Calculated properties

At the vdW-DF-cx level, Ga incorporated on the Sn sublattice in ordered Sn0.125Si0.375Ge0.5 [P-43m] (on 1 of 4 sublattice sites) (remark: doubtful: it includes the strain energy of another functional's geometry) shows a substitution energy of -0.23 eV. At the MACE-MPA-0 (machine-learned potential) level, S incorporated on the N sublattice (site 1 of 2) in YSc2N3 [C2/m] (on 1 of 15 sublattice sites) shows a substitution energy of 0.23 eV. According to PET-MAD-S 1.6+D3(BJ) (machine-learned potential), Ge incorporated on the Al sublattice in ordered Al0.25In0.75P [P-43m] (on 1 of 4 sublattice sites) has a substitution energy of 1.59 eV. According to r2SCAN, Te incorporated on the As sublattice in V3As2Se3 [P-62m] (on 1 of 6 sublattice sites) (remark: not the ground state; doubtful: it includes the strain energy of another functional's geometry) has a substitution energy of -0.05 eV. At the PET-OMAD-S (machine-learned potential) level, Si incorporated on the P sublattice (next to 3 Ag and 6 Ca) in Ca3Ag3P2Bi [P3] (on 1 of 6 sublattice sites) shows a substitution energy of 1.33 eV. At the r2SCAN level, Cu incorporated on the Pt sublattice in ZrPtSi2 [Pmn21] (on 1 of 8 sublattice sites) (remark: doubtful: it includes the strain energy of another functional's geometry) shows a substitution energy of 1.59 eV. At the PBE level, Bi incorporated on the Ta sublattice (site 2 of 2) in Ta2NbWC4 [P3m1] (on 1 of 8 sublattice sites) (remark: doubtful: it includes the strain energy of another functional's geometry) shows a substitution energy of 7.69 eV. At the r2SCAN level, P incorporated on the As sublattice in NaCl-type tin arsenide (on 1 of 16 sublattice sites) (remark: doubtful: it includes the strain energy of another functional's geometry) shows a substitution energy of 0.17 eV. At the PET-OMat-S (machine-learned potential) level, In incorporated on the Cd sublattice in cadmium thioaluminate [I41/amd] (on 1 of 4 sublattice sites) shows a substitution energy of 0.80 eV. At the LDA level, Fe substituting for Al in Ti4Al2CN [P-3m1] (1 in 8) (remark: doubtful: it includes the strain energy of another functional's geometry) shows a substitution energy of 2.35 eV. According to PBE+D3(BJ), Cd incorporated on the Mg sublattice in Li2Mg [Cmcm] (on 1 of 12 sublattice sites) (remark: doubtful: it includes the strain energy of another functional's geometry) has a substitution energy of -0.57 eV. According to PBE, Zr substituting for Ti in TiCuAl4 [P4/nmm] (1 in 4) has a substitution energy of -0.17 eV. According to PBE, Ti incorporated on the Hf sublattice in hafnium ditelluride [Fd-3m] (on 1 of 16 sublattice sites) (remark: doubtful: it includes the strain energy of another functional's geometry) has a substitution energy of 0.49 eV. At the SevenNet-0 (machine-learned potential) level, P incorporated on the O sublattice (site 4 of 6) in CdZn5O6 [P3m1] (on 1 of 24 sublattice sites) shows a substitution energy of 3.91 eV. At the SCAN level, Al incorporated on the Mg sublattice (site 2 of 3) in Mg3PAs [Pm] (on 1 of 18 sublattice sites) (remark: doubtful: it includes the strain energy of another functional's geometry) shows a substitution energy of 1.28 eV. According to PET-OMat-S (machine-learned potential), Mg incorporated on the Si sublattice (site 1 of 8) in Ge2Si4C [Cm] (on 1 of 16 sublattice sites) has a substitution energy of 1.62 eV. At the r2SCAN level, Mo incorporated on the Nb sublattice in A15 niobium-germanium [Pm-3n] (on 1 of 24 sublattice sites) shows a substitution energy of 0.01 eV. At the PET-MAD-S 1.6 (machine-learned potential) level, Ga substituting for Ge in GeSb2Te4 [R-3m] (1 in 4) shows a substitution energy of -0.57 eV. At the MACE-MPA-0 (machine-learned potential) level, B incorporated on the Si sublattice in WSiC2 [R3m] (on 1 of 7 sublattice sites) shows a substitution energy of 1.03 eV. At the PBE+D3 level, Si substituting for Al (4-fold site) in Al2CS [P3m1] (1 in 18) (remark: doubtful: it includes the strain energy of another functional's geometry) shows a substitution energy of 2.36 eV. According to LDA, Br substituting for Se in 1T-SnSe2 [P-3m1] (1 in 18) (remark: doubtful: it includes the strain energy of another functional's geometry) has a substitution energy of -0.98 eV. At the LAK level, Te substituting for Se in zinc-blende CdSe [F-43m] (1 in 16) (remark: doubtful: it includes the strain energy of another functional's geometry) shows a substitution energy of 0.56 eV. At the PET-OMat-S+D3(BJ) (machine-learned potential) level, Si incorporated on the P sublattice in wurtzite boron phosphide (on 1 of 18 sublattice sites) shows a substitution energy of 1.60 eV. According to SevenNet-l3i5 (machine-learned potential), Cl substituting for O (site 2 of 3) in Mg3CdO4 [P4/mmm] (under -1% of biaxial strain in the (001) plane, 1 in 16) has a substitution energy of 3.83 eV. At the PBE level, Bi incorporated on the Se sublattice in Pb3SnSeTe3 [P4/mmm] (on 1 of 4 sublattice sites) shows a substitution energy of 1.59 eV. According to PBEsol, O incorporated on the N sublattice (next to 2 Hf and 4 Ti) in ordered Hf0.5Ti0.5N [P4/mmm] (on 1 of 16 sublattice sites) has a substitution energy of -1.62 eV. According to LDA, Hg substituting for Al in Sc3InAlN5 [R3m] (1 in 4) has a substitution energy of 6.54 eV. According to PBE, Bi incorporated on the Ge sublattice (site 5 of 6) in ordered Si0.5Ge0.5 [P3m1] (on 1 of 18 sublattice sites) (remark: doubtful: it includes the strain energy of another functional's geometry) has a substitution energy of 1.57 eV. According to WC, P substituting for Ge (7-fold site) in TaBGe2 [P3m1] (1 in 18) (remark: doubtful: it includes the strain energy of another functional's geometry) has a substitution energy of -0.16 eV. At the rev-vdW-DF2 level, Pb incorporated on the Sn sublattice (next to 6 Au) in AuCuSn2 [P-6m2] (on 1 of 16 sublattice sites) (remark: doubtful: it includes the strain energy of another functional's geometry) shows a substitution energy of 0.22 eV. According to PBEsol, Sn substituting for Al (next to 6 Al and 6 Cu) in eta2-AlCu [C2/m] (1 in 15) has a substitution energy of 1.25 eV. At the PBE level, Zn substituting for Sc in ScInAl2O6 [R3] (1 in 4) shows a substitution energy of 7.05 eV.